crystal, symmetry, functional, volume per atom [Å³/atom]
KTlO2, R-3m, r²SCAN, 16